Calculated properties

crystal & functional & remark & ZPE-uncorrected reaction energy (electronic energies only) [eV] & thermodynamic driving force as ΔG of reaction at 200 °C, each gas at 1 bar [eV] & thermodynamic driving force as ΔG of reaction at 300 °C, each gas at 1 bar [eV] & thermodynamic driving force as ΔG of reaction at 400 °C, each gas at 1 bar [eV] \\
\hline
reaction Ni(EtCp)2(g) + 5 CH3CH2OH(g) → Ni(s) + 5 CH3CHO(g) + 7 C2H4(g) & r2SCAN+rVV10//rev-vdW-DF2 & this method missed its lab check, putting depositions too far uphill & 6.83 & 1.21 & 0.22 & -0.77 \\
reaction MoH2Cp2(g) + 2 SiH4(g) → MoSi2(s) + CpH(g) + 3/2 C2H4(g) + C2H2(g) + 3 H2(g) & RPBE//rev-vdW-DF2 & this method missed its lab check, putting depositions too far uphill & 0.16 & -2.18 & -2.67 & -3.16 \\